1. Sn(NMe2)4 adsorbed on α-cristobalite SiO2(101) with 2.4 OSiMe3 and 2.4 OH per nm², coverage 0.61 per nm², reacted: split into SnC4H12N2 (unbound), C2H6N (on Si) and C3H9N (with CH3 from the surface, unbound), 2 Sn-N bonds opened: rev-vdW-DF2//r2SCAN+rVV10 (remark: not checked against measurements; one of several forms of this termination; other products may be lower) ΔE_ads, reactive, from the gas phase (exothermic < 0) -1.58 eV
2. acetone adsorbed on Si(100)-(2×1), with one OH and one H on each dimer, and every OH on the same side of the row, coverage 0.85 per nm², reacted: C3H7O (with H from the surface, on Si): rev-vdW-DF2//r2SCAN+rVV10 (remark: not checked against measurements; other products may be lower) ΔE_ads, reactive, from the gas phase (exothermic < 0) -1.57 eV